First-principles data

| formula | symmetry | functional | average distance d_avg from H to the 3 nearest atoms [Å] | average distance d_avg from F to the 3 nearest atoms [Å] |
|---|---|---|---|---|
| Sc3H2FBr3I3 | No. 8 | r2SCAN+D3(BJ) | 2.142 | 2.206 |